Simulation summary

Formula & Space group & System & Functional & Relative coherence contribution to the lattice thermal conductivity at 300 K (BTE, machine-learned potential) [%] & MLIP-BTE ratio of four-phonon to total scattering for heat-conducting modes at T = 300 K [%] & Phonon mean free path at 50% cumulative lattice thermal conductivity at 300 K (BTE, machine-learning potential) [nm] & Lattice thermal conductivity along the a axis at 300 K from the Boltzmann transport equation with a machine learning interatomic potential [W/(m K)] & b-axis lattice thermal conductivity at 300 K (machine-learned interatomic potential, phonon BTE) [W/(m K)] & c-axis lattice thermal conductivity at 300 K from the Boltzmann transport equation with a machine-learned potential [W/(m K)] \\
\hline
orthorhombic Mg2 S3 Zn1 & Cmc2$_{1}$ & temperature: 300 & Boltzmann equation in PET-MAD, on a structure that the potential relaxed and DFT didn't & 1.19 & 8.9 & 117.2 & 14.48 & 14.97 & 16.88 \\